Simulation summary

When Ca₃Pd₄Si₄ (Immm) is calculated with r2SCAN meta-GGA, the ρ_calc is 5.15 g/cm^3, the formation energy with respect to competing phases is 18 meV per atom, the E_coh per atom is 4.57 eV atom⁻¹ and the N(E_F) is 0.40 per eV per atom.
We ran r²SCAN+rVV10 on LiAlGeSe4 (I-4) and found that its ρ_calc is 4.13 g/cm^3, its formation energy with respect to competing phases is 11 meV per atom and its E_coh per atom is 3.72 eV atom⁻¹.
When ordered Mg₀.₅Cd₀.₅Te (I4̄2d) is calculated with r²SCAN+rVV10, the ρ_calc is 4.79 g/cm^3, the formation energy with respect to competing phases is 3 meV per atom and the E_coh per atom is 2.81 eV atom⁻¹.
When zirconium trisulfide (P2₁/m) is calculated with r²SCAN+rVV10, the ρ_calc is 3.72 g/cm^3, the formation energy with respect to competing phases is -92 meV per atom and the E_coh per atom is 5.24 eV atom⁻¹. In experiments on ZrS3 (P21/m), the density is 3.66 g/cm³ (monoclinic, 298 K).
When FeZn (Pm3̄m) (ISPIN = 1) is calculated with r2SCAN meta-GGA, the ρ_calc is 8.73 g/cm^3, the E_coh per atom is 2.42 eV atom⁻¹ and the N(E_F) is 3.086 per eV per atom.
We ran r2SCAN meta-GGA on SrTa2O3(PO4)2 (R-3m) and found that its ρ_calc is 5.12 g/cm^3, its formation energy with respect to competing phases is 33 meV per atom and its E_coh per atom is 6.38 eV atom⁻¹.
When FeRh₅Ga₄ (P4/mmm) is calculated with r²SCAN+rVV10, the ρ_calc is 10.56 g/cm^3, the formation energy with respect to competing phases is 17 meV per atom, the E_coh per atom is 5.27 eV atom⁻¹ and the N(E_F) is 0.31 per eV per atom.
When TiCoGe (P6̄2m) is calculated with r2SCAN meta-GGA, the ρ_calc is 7.28 g/cm^3, the formation energy with respect to competing phases is -16 meV per atom, the E_coh per atom is 4.99 eV atom⁻¹ and the N(E_F) is 0.29 per eV per atom.